r²SCAN+rVV10 predicts that the polar Pca2₁ phase of ZrO₂ with 12.5 cat.% Ti (biaxially strained (0%) (001) film, one Zr₂₈Ti₄O₆₄ special quasi-random supercell, monodomain state, direction 1 the long axis and direction 3 the polar axis, with P measured from fluorite) (remark: not checked against measurements) has an elastic stiffness C44 of 79 GPa, an elastic stiffness C55 of 68 GPa and an elastic stiffness C66 of 113 GPa.
DFT (PBEsol) gives polar orthorhombic (Pca21) HfO2 with Gd on 12.5% of the cation sites and compensating vacancies on 3.12% of the O sites ((111) film at -2% biaxial strain, one quasi-random Hf28Gd4O62 cell, single domain, axis 1 the long one and 3 along the polarization as counted from fluorite) (remark: not checked against measurements) an elastic stiffness C44 of 77 GPa, an elastic stiffness C55 of 74 GPa and an elastic stiffness C66 of 104 GPa.